We ran r2SCAN on MgBa₃Sb₂O₉ [P6₃/mmc] and found that its mean electron effective mass is 0.42 electron masses.